rev-vdW-DF2 predicts that AlBN2 (space group Pm) has a lattice parameter along the a axis of 3.136 Å, a b lattice parameter of 2.795 Å, a lattice parameter c of 4.442 Å, a volumetric mass density of 2.865 g/cm^3, a mean nearest-neighbor separation of 1.536 Å and a cell angle beta (conventional cell) of 101.5 °.
PET-MAD-S 1.6 (machine-learned potential) gives ordered BaHf0.5Zr0.5O3 (space group P4/mmm) (-0.8% biaxial strain in the (110) plane) an E_strain of 1.909 meV per atom and a mean biaxial stress (tension positive) of -2.658 GPa.
PBEsol gives FeMn2CGa (space group P4/mmm) a net spin moment of 0.73 Bohr magnetons per atom.
MACE-MPA-0 (machine-learned potential) gives PdAuSn4Sb4 (space group C222) (+2.4% uniaxial strain along [010]) a volume per atom of 26.4 Å³/atom.